Simulation summary

formula  symmetry  theory  direct absorption at 589 nm [per μm]  efficiency of an ideal solar cell 0.5 μm thick by direct absorption [%]
cubic La3Au3Sb4  No. 220  r2SCAN+rVV10 shifted to the HSE06 gap  64  24.2
cubic SrEuAuSb  No. 216  r2SCAN+rVV10 shifted to the HSE06 gap  80  12.3
cubic K2PuHfO6  No. 225  r2SCAN shifted to the HSE06 gap  0.00  8.5
cubic Rb4AgCd3F12  No. 229  r2SCAN shifted to the HSE06 gap  0.71  13.8
Bi2ZnS4  Fd-3m  r2SCAN+rVV10 shifted to the HSE06 gap  0.0096  5.7
FeSe2  Pa-3  r2SCAN shifted to the HSE06 gap  1.4  24.5
cubic Rb2NiCl6  No. 225  r2SCAN+U+rVV10 shifted to the HSE06 gap  0.15  12.8
cubic AuAl5S8  No. 216  r2SCAN shifted to the HSE06 gap  0.00  14.2
cubic Cs2GaVBr6  No. 225  r2SCAN+U+rVV10 shifted to the HSE06 gap  0.43  10.2
cubic LaPdF6  No. 225  r2SCAN shifted to the HSE06 gap  0.00  10.5
half-Heusler TaFeSb  -  r2SCAN shifted to the HSE06 gap  0.00  7.6
half-Heusler LiAlSn  No. 216  r2SCAN shifted to the HSE06 gap  59  3.6
SrSi2-type barium silicide  -  r2SCAN shifted to the HSE06 gap  50  7.6
cubic Zr6AsCl15  No. 229  r2SCAN shifted to the HSE06 gap  57  25.0
spinel manganous ferrite  -  r2SCAN+U shifted to the HSE06 gap  0.51  17.0
cubic Ba3SnS4  No. 221  r2SCAN+rVV10 shifted to the HSE06 gap  14  31.7
cubic Mg8Sn3Ge  No. 221  r2SCAN shifted to the HSE06 gap+SOC  12  1.1
cubic barium metastannate  -  r2SCAN shifted to the HSE06 gap  0.00  4.0
cubic KHgTlSe  No. 216  r2SCAN+rVV10 shifted to the HSE06 gap  17  28.7
NbSBr  F-43m  r2SCAN shifted to the HSE06 gap  19  23.7
cubic LiScNiPb  No. 216  r2SCAN shifted to the HSE06 gap  56  9.5
CsCl-type TlI  Pm-3m  r2SCAN+rVV10 shifted to the HSE06 gap  0.00  7.9
monoclinic C11H8N4  No. 11  r2SCAN+rVV10 shifted to the HSE06 gap  0.00  15.6
Mg3HgTe4  P-43m  r2SCAN+rVV10 shifted to the HSE06 gap  2.2  21.7